Simulation summary

crystal	space group	experiment	theory	calculated band gap [eV]
intermetallic PdCu3	Pmmm	PdCu3 (Fm-3m): band gap 0 eV (a metal, no gap)	PBEsol	0.00